Calculated properties

We ran r2SCAN on Fe substituting for Cr in CrF3 (R-3c) (1 in 8) and found that its net μ_spin per cell is 26 μB and its highest spin magnetic moment among all atomic sites is 4.288 μB.
When Sr-site La in tausonite (TiSrO3) (25% La doping) is calculated with LDA (remark: doubtful), the net μ_spin per cell is 0.000 μB and the highest spin magnetic moment among all atomic sites is 0.000 μB.